First-principles data

Ta-Mo compound Ta4Mo3 (P6/mmm) | PET-MAD-S 1.6 (machine-learned potential) (remark: without LO-TO splitting) | highest Γ-point phonon frequency 336 cm^-1
Sr-Rh-Al compound Sr2RhAl (R3m) | PET-OMat-S (machine-learned potential) | formation energy per atom -0.45 eV per atom
SiSSe (P2221) | HSE06+D3 | relative energy E_rel (reference: Pmm2 ordering) -14.16 meV/atom
cobalt rhodium arsenide (CoRhAs2) (Pmc21) | PBEsol+DMFT | maximum long-time d-shell magnetic moment in the paramagnetic phase 0.153 μB | largest instantaneous d-shell magnetic moment 1.376 μB | quasi-particle mass in units of the bare band mass 1.248